We ran r²SCAN on HMnN₃V₅ (space group Cm, #8) and found that its net spin moment is 0.00 Bohr magnetons per atom.

We ran r²SCAN on InMo₂N₅Th (space group P2₁/m, #11) and found that its net spin moment is 0.00 Bohr magnetons per atom.

We ran r2SCAN+U on F₇KTi₂ (space group P2/m, #10) and found that its net spin moment is 0.00 Bohr magnetons per atom.

We ran r²SCAN on AcAu₄Sn₄Y₃ (space group P-43m, #215) and found that its net spin moment is 0.00 Bohr magnetons per atom.

We ran r²SCAN on LaNiGe3 (space group I4mm) and found that its net spin moment is 0.00 Bohr magnetons per atom.

We ran r2SCAN+rVV10 on Ni2SeS (space group Pbcm) and found that its net spin moment is 0.00 Bohr magnetons per atom.

We ran r²SCAN on Y2SnSe4 (space group R-3m) and found that its net spin moment is 0.00 Bohr magnetons per atom.

When O₆RuY₂Zn (space group Pbcm, #57) is calculated with r²SCAN (remark: the magnetic order is undecided), the net spin moment is 0.00 Bohr magnetons per atom.

We ran r²SCAN on Nb₄Si₃ (space group Pnma, #62) and found that its net spin moment is 0.00 Bohr magnetons per atom.

When AsFeSn (space group P4/nmm, #129) is calculated with r2SCAN+rVV10 (remark: the magnetic order is undecided), the net spin moment is 0.86 Bohr magnetons per atom.

We ran r²SCAN on Sc3AlCrN5 (space group R3m) and found that its net spin moment is 0.00 Bohr magnetons per atom.

We ran r2SCAN+rVV10 on 1T-NiTe2 (space group P-3m1) and found that its net spin moment is 0.00 Bohr magnetons per atom.

When SiI2 (space group P-3m1) is calculated with r2SCAN+rVV10, the net spin moment is 0.00 Bohr magnetons per atom.

We ran r2SCAN+rVV10 on Al₈BC₆N (space group P3m1, #156) and found that its net spin moment is 0.00 Bohr magnetons per atom.

When Fe₂PdS₄ (space group P2₁/c, #14) is calculated with r2SCAN+rVV10, the net spin moment is 0.00 Bohr magnetons per atom.

When Mg₂O₄Si (space group P4₁22, #91) is calculated with r²SCAN, the net spin moment is 0.00 Bohr magnetons per atom.

We ran r²SCAN on Ba2Sc2Te5 (space group Immm) and found that its net spin moment is 0.00 Bohr magnetons per atom.

We ran r²SCAN on ScNiC2 (space group Amm2) and found that its net spin moment is 0.00 Bohr magnetons per atom.

When Mg₃Mo (space group Cmcm, #63) is calculated with r²SCAN, the net spin moment is 0.00 Bohr magnetons per atom.

We ran rev-vdW-DF2 on As₂Pd₃S₆ (space group P-3m1, #164) and found that its net spin moment is 0.00 Bohr magnetons per atom.

We ran r²SCAN on Co₄Si₃ (space group Pnma, #62) and found that its net spin moment is 0.42 Bohr magnetons per atom.

We ran r2SCAN+U+rVV10 on BiTiSiO5 (space group P212121) (remark: the magnetic order is undecided) and found that its net spin moment is 0.12 Bohr magnetons per atom.

We ran r²SCAN on La₄PZn₅ (space group P2/m, #10) (remark: the magnetic order is undecided) and found that its net spin moment is 0.05 Bohr magnetons per atom.

We ran r²SCAN on Ni2Pd3Au (space group P4mm) (remark: the magnetic order is undecided) and found that its net spin moment is 0.00 Bohr magnetons per atom.

We ran r²SCAN on K3DyF6 (space group Fm-3m) (remark: 4f moments left out) and found that its net spin moment is 0.00 Bohr magnetons per atom.

We ran r²SCAN on Si₂SrV₃ (space group P2/m, #10) and found that its net spin moment is 0.00 Bohr magnetons per atom.

When Ni₂O₅Rh₂ (space group R-3m, #166) is calculated with r2SCAN+U, the net spin moment is 0.00 Bohr magnetons per atom.

We ran r2SCAN+rVV10 on As₂Sr₄Te (space group I-42d, #122) and found that its net spin moment is 0.00 Bohr magnetons per atom.

When Cu₂La (space group I4₁/amd, #141) is calculated with r²SCAN, the net spin moment is 0.00 Bohr magnetons per atom.

We ran r²SCAN on AgF₃Ge (space group P2₁3, #198) and found that its net spin moment is 0.00 Bohr magnetons per atom.

We ran r²SCAN on Ge₃N₅Sc (space group P3m1, #156) and found that its net spin moment is 0.00 Bohr magnetons per atom.

When Sc2MoN (space group P4/mmm) is calculated with r²SCAN, the net spin moment is 0.00 Bohr magnetons per atom.